DFT results

neodymium-doped ZrO2 in the polar Pca2_1 phase, Nd on 6.25% of cation sites with compensating V_O on 1.56% of O sites, on a (111) polar-phase template at +2% epitaxial strain, in its own energetically favored orientation, one Zr30Nd2O63 quasirandom configuration
functional: LDA
remark: not checked against measurements; 4f levels left out
computed band gap (counting any defect levels): 3.37 eV

rhombohedral lanthanum aluminate [R-3c, no. 167], complex of a N-on-O substitution and interstitial H, charge 0, C1 symmetry, atom: the defect's H, with 1 N and 2 La as neighbours
functional: r2SCAN
Einstein frequency along the stiffest axis (all other atoms fixed): 3466 1/cm
Einstein-oscillator wavenumber ν̃_E for one atom vibrating along its second-stiffest axis in an otherwise rigid lattice: 1013 1/cm
Einstein wavenumber along the softest principal axis (all other atoms fixed): 650 1/cm

amorphous In-Ga-Zn oxide (In:Ga:Zn = 2:3:1), Zn atom (bonded to 4 O; 3.91 Å from the defect) at an O vacancy (charge +2; the missing O was bonded to 2 Ga and 1 Zn; nearest metals Ga at 1.7 Å, Ga at 2.3 Å, Zn at 2.5 Å, Ga at 3.4 Å and Zn at 3.7 Å)
functional: r2SCAN
remark: such values missed their lab check; a learned potential made the glass; includes a lasting rearrangement of the glass
⁶⁷Zn quadrupolar coupling constant C_Q: 26.5 MHz
electric field gradient asymmetry parameter: 0.86

alpha-quartz germanium dioxide, Au diffusing interstitially, path: the lowest for long-range travel along one line, charge +1
functional: PBEsol
remark: a rival form or path lies close; not checked against measurements
ΔP_min, lowest principal value of the transition-state elastic dipole tensor less the orientational average of the ground-state one (P > 0 for expansion): -3.5 eV
intermediate principal value of the saddle-point elastic dipole tensor relative to the orientation-averaged ground state (positive = expansive): 1.5 eV
largest eigenvalue of ΔPij = Pij(saddle) − ⟨Pij(ground state)⟩ averaged over orientations (positive for lattice expansion): 4.4 eV

HfO2 [Pca21], Ti on Hf's site, charge +2, spin 1, about C1 symmetry, nucleus: Hf with 7 O at 2.09 to 2.21 Å, 2.17 Å from the atom with the most spin
functional: HSE06
remark: a lower, rearranged state exists; the electron may be partly the host's own
Voronoi spin population of the atom: -0.011 electrons
s-orbital spin population in the atom's PAW sphere: -0.001 electrons
p-projected spin magnetization within the atom's PAW sphere: -0.001 electrons
d contribution to the site's PAW-sphere spin magnetisation: -0.011 electrons

amorphous In-Zn oxide (In:Zn = 5:1), In atom (with a share of the trapped electrons; neighbours O at 2.09, 2.12, 2.18 and 2.25 Å; nearest metal In at 2.94 Å; 1.93 Å from the defect) at an O vacancy with one H 2.8 Å away (charge -1; as H on metal; the missing O was bonded to 3 In; the metals nearest to the vacant site are In at 1.5 Å, In at 1.9 Å, In at 2.3 Å, In at 2.8 Å and In at 3.4 Å)
functional: r2SCAN
remark: such values missed their lab check, which had only other elements; a learned potential made the glass; metals trap two of the electrons, and in HSE06 such forms are almost never as stable as charge +1; the sign means little, as η is near 1
C_Q(¹¹⁵In): -179 MHz
electric field gradient asymmetry parameter: 0.94

a 3-atom Ru cluster on Si(100)-(2×1), with one H on each dimer atom, lowest form found, including any reaction with the surface
functional: rev-vdW-DF2
remark: the same calculation in r2SCAN+rVV10 missed its lab check; an atom lies within the surface; the lowest form lies wholly beneath the top layer; it reacts with the surface, and a lower structure may well be missing
energy gain per atom on clustering of isolated adatoms (positive if clustering is favorable): 0.62 eV

wurtzite zinc oxide [P63mc, no. 186], Ir-on-Zn substitution, charge 0, spin 3/2, about C3v symmetry, nucleus: Zn with 4 O at 1.96 to 1.98 Å, 3.26 Å from the atom with the most spin, mean of 6 alike
functional: r²SCAN on HSE06 geometries
zinc-67 nuclear quadrupole coupling constant (NQCC): -3.12 MHz
Voronoi spin population of the atom: 0.009 electrons

P-site-doped GaP (F-43m) with 3.9×10²⁰ Te atoms per cm³ (1.56% of that sublattice), without spin-orbit coupling, periodic arrangement of neutral dopant atoms, undoped bulk r2SCAN cell dimensions
functional: r2SCAN
remark: not checked against measurements
root-mean-square matrix element for electron scattering by dopants, multiplied by the cell volume, at wavevector transfer 1.15 Å⁻¹ and 0.03 eV from the band edge: 120 eV Å³

wurtzite Al0.67Sc0.33N with As on 8.33% of the anion sites, stress-free, one quasi-random Al32Sc16N44As4 cell
functional: PBEsol
remark: not checked against measurements
a lattice parameter: 3.324 Å
unit-cell edge c: 5.116 Å

bare AlN(10-10), surface Al atom (bonded to 3 N, and to F of the adsorbate; 0.1 Å below the adsorbate-free surface's top heavy atom) beside intact adsorbed hexafluorobutadiene, coverage 1.08 per nm²
functional: r²SCAN ΔSCF on r²SCAN+rVV10 geometries
remark: its lab check passed, but had no case like this; its calibration, in a metal, may not carry over; at best metastable, as a reacted form is lower
binding energy Eb of the aluminum 2p3/2 level with respect to the vacuum level of the surface without adsorbates (calibrated to one measured line): 78.30 eV

hexagonal La2O3(0001) hydroxylated to 10.0 OH groups/nm², surface O atom (bonded to 2 H and La; donating an H bond to O; 0.1 Å above the adsorbate-free surface's top heavy atom) beside intact adsorbed acetylacetone (enol), adsorbed at an areal density of 0.83/nm²
functional: r²SCAN ΔSCF on r²SCAN+rVV10 geometries
remark: its lab check passed, but had no case like this; one of several forms of this termination; the surface is metastable, as it has a lower form; the substrate's O line converged slowly; at best metastable, as a reacted form is lower; a bond of the surface opens
initial-state contribution to the substrate-referenced oxygen 1s binding-energy shift: 2.69 eV

an 8-layer stack of WSe2 in AbA BcB CaC AbA BcB CaC AbA BcB stacking, sites lettered from the bottom, anions in capitals
functional: rev-vdW-DF2
remark: not checked against measurements; sensitive to the choice of valence shells
interlayer binding energy per unit area per interface: 22.52 meV/Å^2

CH2OH on the (211) surface of rhodium precovered with 9.4 CO species per nm², simulation cell of 1.07 nm² in the surface plane
functional: rev-vdW-DF2
remark: this method missed its lab check on clean surfaces
ΔE_form with CH4, H2O and H2 gases as the energy reference: 1.38 eV
adsorption energy difference from the bare surface (positive if weaker): 0.82 eV

the reaction Ti(N(CH3)2)2Cl2(g) + 2 Si3H8(g) → TiSi2(s) + 2 CH3NCH2(g) + 2 SiH3Cl(g) + 2 H2(g) + 2 SiH4(g)
functional: ωB97M(2) with measured sublimation enthalpies and rev-vdW-DF2's formation energy of the solid
remark: the same calculation in ωB97M-V missed its lab check
enthalpy of reaction at 298 K: 1.25 eV

amorphous ternary oxide containing indium and zinc in a mole ratio of 1 to 2, O atom (bonded to 3 In and 1 Zn; 2.17 Å from the defect) at interstitial H (charge +1; as a hydroxyl; nearest metals Zn at 2.4 Å, Zn at 2.5 Å, In at 2.7 Å, In at 2.7 Å and Zn at 3.0 Å)
functional: LAK on r²SCAN geometries
remark: such values missed their lab check; a learned potential made the glass
C_Q(¹⁷O): 1.84 MHz

GaAs(100)-(2×2), ending in As dimers with one H each, recoil ejection of H from the surface, kick along the outward normal to the H atom, which has 1 H-As bond to the surface and is outermost, 1.28 nm² cell at 0 K
functional: r²SCAN+rVV10 on r²SCAN geometries
remark: not checked against measurements
energy to remove a neutral H atom to infinity without relaxation: 3.13 eV

amorphous ternary oxide containing indium and gallium in a mole ratio of 3 to 1, In atom (bonded to 6 O; 3.20 Å from the defect) at interstitial H (charge +1; as a hydroxyl; nearest metals Ga at 2.2 Å, In at 2.6 Å, In at 3.0 Å, Ga at 3.1 Å and In at 3.2 Å)
functional: r2SCAN
remark: not checked against measurements; a learned potential made the glass; without the cell's charged background, about 0.2 eV higher per unit of positive charge; with the core hole its sign may differ
initial-state In 1s core-level binding energy shift relative to the In average in the defect-free film: -0.08 eV
change in the atom's initial-state In 1s binding energy on introducing the defect: 0.06 eV

zirconium (Zr) [P63/mmc, no. 194], solute Ge atoms
functional: optB86b-vdW on r²SCAN geometries
remark: the same calculation in r2SCAN missed its lab check on differences between solutes
activation energy for vacancy-mediated diffusion at equilibrium, referenced to the most stable site: 3.04 eV

Ar at the Σ13 (320)[001] STGB in fcc Cu, 0.69 nm² per solute atom
functional: RPBE
remark: only its sign in r2SCAN was checked against measurements
effect of solute on work of separation, per solute atom, Rice-Wang (positive = cohesion-enhancing, negative = embrittling), ground-state solute site on either fracture surface: -4.26 eV

AlH surface species on a Ni2Al3(10-11) slab with aluminum termination
functional: r²SCAN+rVV10//rev-vdW-DF2
remark: the same calculation in rev-vdW-DF2 missed its lab check
formation energy using bulk aluminum and the gas-phase H2 molecule as references: -0.29 eV

the reaction Ru(CO)4* → Ru(CO)3* + CO* on Al-terminated RuAl(100) precovered with 7.4 CO per nm², 1.07 nm² cell
functional: harmonic transition-state theory on RPBE//rev-vdW-DF2
remark: may be too fast, as any rise to the separated fragments isn't counted
log10 of the unblocked reaction probability per gas-surface encounter at 300 °C (no blocking by the layer): -6.6

amorphous In-Ga-Zn-O (In:Ga:Zn = 10:1:1), O atom (bonded to 2 In and 1 Ga; 3.97 Å from the defect) at interstitial H (charge -1; as H on metal; nearest metals In at 1.9 Å, In at 2.0 Å, Zn at 2.5 Å, In at 3.0 Å and In at 3.6 Å)
functional: LAK on r²SCAN geometries
remark: such values missed their lab check; a learned potential made the glass; usually not the lowest form at this charge
C_Q(¹⁷O): 5.03 MHz

F diffusion into the Pd(111) surface, 1.7 F atoms/nm² coverage, out of the favoured surface site into the favoured site 2.15 to 4.3 Å below the surface
functional: rev-vdW-DF2
remark: not checked against measurements; the saddle leads to a state with a displaced host atom
ZPE-uncorrected overall barrier: 3.78 eV
ZPE correction to the activation energy: 0.01 eV
pre-exponential factor at 300 °C: 9.7e+11 s⁻¹

zirconium disilicide (ZrSi2) [Cmcm, no. 63], Ta-on-Zr substitution, element-rich limits at μi = μi(pure element) or where a vacancy formation energy reaches zero, other compounds neglected
functional: optB86b-vdW on r²SCAN geometries
remark: not checked against measurements
solution energy of Ta under Zr-rich conditions, relative to bulk Ta: 1.35 eV
solution energy of Ta under Si-rich conditions, relative to bulk Ta: -0.66 eV

Si-O scission by OH⁻(aq) in SiF3-OAl(OH)2(H2O) (Al silicate cluster), with 3 extra explicit water molecules and 1 M etchant, via an associative route
functional: LC-ωPBE-D3(BJ)/SMD//B3LYP-D4
remark: this method missed its lab check; the change with temperature is unreliable; rough, as its top isn't a saddle; the metal has fewer neighbors than in many solids, so may react far more easily than its film; the metal may hold too few waters; forms with a further bridge, which can be much lower, were left out
lg(k/s⁻¹) per bond from Eyring theory at 80 °C and c(etchant) = 1 mol/L: 7.7

reaction of RuCl4 with N2H4 to form Ru(NH2NH)Cl3 and HCl in the gas phase
functional: PW6B95-D3(BJ)//ωB97X-D3(BJ)
remark: the same calculation in ωB97M-V missed its lab check on activation energies; a ground state's spin is unsure
ΔH‡(298 K) relative to separated reactants on the triplet surface: -58.1 kJ mol⁻¹

clean rutile SnO2 (110) surface, ordered monolayer of the alcohol C18H38O (R-OH → RO* + H*, R = octadecyl, H* on a surface anion), 4.66 molecules per square nanometre, with 2 in the computational cell
functional: rev-vdW-DF2
remark: this kind of calculation missed its lab check; sensitive to the slab's thickness; such tilts were far too large; protons moved, so the layer isn't quite the equation's product
mean polar angle of the tail axes w.r.t. the surface normal: 36.5 deg

ordered Hf0.5Zr0.5O2 [Pc, no. 7], complex of an Al-on-Hf substitution and a N-on-O substitution, polar orthorhombic phase, Hf and Zr in alternate (001) planes, charge +3, spin 1/2, on the O site with 2 Hf and 1 Zr at a mean 2.11 Å, about C1 symmetry, nucleus: N with 2 O at 1.32 to 1.34 Å and 1 Al at 1.94 Å, part of the defect and with the most spin
functional: HSE06
smallest-magnitude principal value of the ¹⁴N hyperfine tensor: 8.11 MHz
principal component of A(¹⁴N) with the second-largest magnitude: 9.38 MHz
largest-magnitude principal value of the ¹⁴N hyperfine tensor: 115 MHz
core polarisation term of the ¹⁴N isotropic HFCC: -34.4 MHz

Si2N2O, recoiling Si atom, sinoite structure, axes c < b < a, bonded to 3 N and 1 O, 200-atom cell at 0 K, kicked about 3° off the line of one of its bonds, towards that neighbour, 3° from pointing at a bonded neighbour, 97° from the c axis, on a line that passes 0.1 Å from the O atom 1.6 Å ahead, one trajectory after a recoil of 32.6 eV
functional: PBEsol on r²SCAN geometries
remark: not checked against measurements
stored defect energy after relaxation: 6.72 eV

O vacancy close to the interface between SiO2 and 4H-SiC(1-100), d = 5.5 Å from interface 1 into a-SiO2, local coordination 2 × Si
functional: HSE06
remark: one site in one model; a metastable level; this method missed its lab check
ε_vert(+2 → +1) − E_VBM of 4H-SiC: 2.86 eV
reorganisation energy released in charge state +1 after vertical charge transition from +2: 2.02 eV
mass-weighted distortion ΔQ (+2/+1): 3.3 amu^½ Å

H-covered GaN(0001) with a 2×2 N-adatom reconstruction, reaction Ga(CH3)3(g) + H* → Ga(CH3)2* + CH4(g) (exchange with a surface group; the molecule's C atom bonds to the surface group's H atom, and the rest of the molecule stays on the surface) at a surface N adatom, 1.05 nm² slab cell
functional: r²SCAN+rVV10
ZPE correction to the activation barrier, relative to the adsorbed state: -0.11 eV
change in the pre-reaction adsorption energy on including ZPE: 0.03 eV